Calculated properties

formula	case	theory	remark	result
slab model of the orthorhombic Pca21 HfO<sub>2</sub> (001) surface (free-standing, 6 cation layers)	polar axis c, with 1 × (NH2⁻ added on the positive face and H⁺ added on the negative face) per 26 Å² cell	r2SCAN+rVV10	not checked against measurements	change from the bulk in the spacing between cation layers 1 and 2 (counted from the polarization's positive face) -4.7 %; change from the bulk in the spacing between cation layers 2 and 3 (counted from the polarization's positive face) -0.8 %; change from the bulk in the spacing between cation layers 3 and 4 (counted from the polarization's positive face) -0.7 %; change from the bulk in the spacing between cation layers 4 and 5 (counted from the polarization's positive face) 0.3 %; change from the bulk in the spacing between cation layers 5 and 6 (counted from the polarization's positive face) -1.3 %
freestanding Hf<sub>0.5</sub>Zr<sub>0.5</sub>O<sub>2</sub> membrane with (100) faces and 8 cation layers, derived from the tetragonal P42/nmc polymorph	indexed on a 3.6 × 3.6 × 5.2 Å cell, Hf and Zr in alternate planes, with 3 H2O taken up on each face per 37 Å² cell	r2SCAN+rVV10	not checked against measurements; it may have no barrier to the lower form; only metastable	change from the bulk in the spacing between cation layers 1 and 2 (counted from the surface, mean of both faces) -16.1 %; change from the bulk in the spacing between cation layers 2 and 3 (counted from the surface, mean of both faces) 11.6 %; change from the bulk in the spacing between cation layers 3 and 4 (counted from the surface, mean of both faces) -6.0 %; change from the bulk in the spacing between cation layers 4 and 5 (counted from the surface, mean of both faces) 5.2 %
a free-standing (110) film of 8 cation layers cut from polar orthorhombic (Pca21) ZrO2	polar axis c, at -3% biaxial strain, bare	r2SCAN+rVV10	this method missed its lab check; it may have no barrier to the lower form; only metastable	change from the bulk in the spacing between cation layers 1 and 2 (counted from the face with the higher vacuum level) -3.1 %; change from the bulk in the spacing between cation layers 2 and 3 (counted from the face with the higher vacuum level) -1.8 %; change from the bulk in the spacing between cation layers 3 and 4 (counted from the face with the higher vacuum level) 6.8 %; change from the bulk in the spacing between cation layers 4 and 5 (counted from the face with the higher vacuum level) -0.9 %; change from the bulk in the spacing between cation layers 5 and 6 (counted from the face with the higher vacuum level) -1.0 %; change from the bulk in the spacing between cation layers 6 and 7 (counted from the face with the higher vacuum level) 6.0 %